We ran r2SCAN on ZnInON (Pca21) and found that its volume is 13.7 Å³/atom. When WNa5O4N (Cmc2_1, no. 36) is calculated with r2SCAN+rVV10, the incompressibility is 67 GPa. We ran r2SCAN+rVV10 on the (101) surface of InGaBi2 (I-42d) and found that its surface formation energy is 0.54 J/m^2. When the (131) face of Tm5Sb2 (Cmcm, no. 63) is calculated with r2SCAN+rVV10, the surface formation energy is 1.21 J/m^2. When Ta4Ag2O11 (R-3c, no. 167) is calculated with DD-r2SCANH with spin-orbit coupling, the offset of the lowest direct gap above the band gap computed with DD-r²SCANH is 0.05 eV. We ran HSE06, on the structure from r2SCAN+rVV10, of the electrons alone, at long wavelengths on pseudobrookite-type Ti2MgO5 and found that its Δn (HSE06) is 0.108 and its n_HSE06 is 2.073. Experimentally, it has a refractive index of 2.11 (at 589 nm, least principal value). We ran AMSET, without screening, in r2SCAN with spin-orbit coupling on sulvanite-type VCu3Te4 (P-43m, no. 215) (temperature: 600, carriers: electrons, doping: 19) and found that its AMSET electron drift mobility at T = 600 K is 10 cm²/Vs, its AMSET thermopower at n = 10¹⁹ cm⁻³ and T = 600 K is -623 uV/K and its peak n-type thermoelectric power factor S²σ at 600 K from AMSET is 38.7 μW/(cm K²). When TiSe2O6 (P2_1/c, no. 14) (temperature: 300) is calculated with HSE06, the c-axis κl at T = 300 K obtained by solving the BTE at the HSE06 level is 2.49 W/m-K.